Task: estimate the r²SCAN+rVV10 result for α-titanium aluminium carbide 312.
Answer: bulk modulus 171 GPa
Experiment gives it a bulk modulus of 165 GPa (sound velocities).